Computed values

DFT-PBEsol predicts that the v_{Cd}× defect (site 1 of 3) in MgCdSe₂ (No. 156) (48-atom cell, chemical potentials of the pure elements) (remark: doubtful) has an E_form of 3.43 eV. hybrid DFT (HSE06) predicts that a neutral Ti vacancy (site 2 of 2) in HfTi4C5 (R-3m) (40-atom cell, from the pure elements) (remark: doubtful: it includes the strain energy of another functional's geometry) has an E_form of 10.63 eV. DFT (r2SCAN) predicts that the v_{Pd}× defect in BaPdGeSi₂ (No. 107) (45-atom cell, chemical potentials of the pure elements) has an E_form of 2.81 eV. BEEF-vdW predicts that the Zn_{Rh}× defect in Rh₄CuZnGa₂ (No. 123) (32-atom cell, chemical potentials of the pure elements) (remark: doubtful: it includes the strain energy of another functional's geometry) has an E_form of 0.49 eV. DFT (LDA) gives the v_{Se}× defect (site 3 of 5) in In₇GaTe₃Se₅ (No. 156) (48-atom cell, chemical potentials of the pure elements) (remark: doubtful: it includes the strain energy of another functional's geometry) an E_form of 2.59 eV. hybrid DFT (HSE06) predicts that the v_{O}× defect in Ra₂FeTaO₆ (No. 225) (40-atom cell, chemical potentials of the pure elements) (remark: not the ground state; doubtful: it includes the strain energy of another functional's geometry) has an E_form of 4.21 eV. PET-MAD-S 1.6 (machine-learned potential) gives the v_{Ga}× defect (site 1 of 4) in In₄Ga₄SeTe₇ (No. 6) (32-atom cell, chemical potentials of the pure elements) (remark: doubtful: it includes the strain energy of another functional's geometry) an E_form of 1.79 eV. hybrid DFT (HSE06) predicts that a neutral In vacancy in CuInHfSe4 (Imma) (28-atom cell, from the pure elements) (remark: doubtful: it includes the strain energy of another functional's geometry) has an E_form of 4.23 eV. DFT (r2SCAN) predicts that the v_{Cu}× defect in CuGaSiSe₄ (No. 82) (35-atom cell, chemical potentials of the pure elements) has an E_form of 0.93 eV. rev-vdW-DF2 gives a neutral Se interstitial in LiHSe (Cc) (72-atom cell, from the pure elements) (remark: doubtful: it includes the strain energy of another functional's geometry) an E_form of 0.89 eV. SevenNet-0 (machine-learned potential) gives the v_{O}× defect in Ba₂La₄Sb₃O₂ (No. 139) (33-atom cell, chemical potentials of the pure elements) an E_form of 6.34 eV. DFT-PBEsol predicts that a neutral N vacancy (site 5 of 8) in GaAl4B3N8 (Cm) (48-atom cell, from the pure elements) has an E_form of 4.85 eV. PET-OMAD-S (machine-learned potential) gives the Cᵢ× defect in Ca₄Cu₃Zn (No. 25) (32-atom cell, chemical potentials of the pure elements) an E_form of 1.58 eV. hybrid DFT (HSE06) gives the Hf_{Zn}× defect (next to 8 Hf) in Hf₆MnZn₅ (No. 71) (24-atom cell, chemical potentials of the pure elements) (remark: doubtful: it includes the strain energy of another functional's geometry) an E_form of 2.50 eV. MS1 predicts that the Os_{Sb}× defect in NbOsSb (No. 216) (24-atom cell, chemical potentials of the pure elements) has an E_form of 3.89 eV. MACE-MPA-0 (machine-learned potential) predicts that the v_{Al}× defect (site 2 of 6) in TaNb₃Al₁₂ (No. 10) (32-atom cell, chemical potentials of the pure elements) has an E_form of 2.16 eV. MACE-MPA-0 (machine-learned potential) gives a neutral W vacancy (next to 3 Ag and 9 Al) in W2AgCuAl8 (P312) (36-atom cell, from the pure elements) an E_form of 0.67 eV. DFT-PBEsol gives a neutral N vacancy (next to 1 Mo and 3 W) in WMo2AlN4 (P3m1) (32-atom cell, from the pure elements) an E_form of 1.24 eV. hybrid DFT (HSE06) predicts that the v_{Ru}× defect in Ru₂CoPtAl₄ (No. 65) (32-atom cell, chemical potentials of the pure elements) (remark: doubtful: it includes the strain energy of another functional's geometry) has an E_form of 2.57 eV. MACE-MPA-0 (machine-learned potential) predicts that the Sc_{In}× defect (site 4 of 4) in ScIn₄AlN₆ (No. 5) (36-atom cell, chemical potentials of the pure elements) has an E_form of -3.33 eV. hybrid DFT (HSE06) gives a neutral C interstitial in MgLa2CoC (P4/mmm) (30-atom cell, from the pure elements) (remark: doubtful: it includes the strain energy of another functional's geometry) an E_form of -0.21 eV. hybrid DFT (HSE06) predicts that a neutral Ir vacancy (site 2 of 3) in La2Ir4CuSi3 (P-4m2) (30-atom cell, from the pure elements) (remark: doubtful: it includes the strain energy of another functional's geometry) has an E_form of 2.97 eV. rev-vdW-DF2 predicts that the v_{Ir}× defect (5-fold site) in La₂Ir₃PtSn₄ (No. 115) (30-atom cell, chemical potentials of the pure elements) (remark: doubtful: it includes the strain energy of another functional's geometry) has an E_form of -0.10 eV. DFT (LDA) gives a neutral Np vacancy in NpB2 (P6/mmm) (24-atom cell, B-rich) an E_form of 3.03 eV.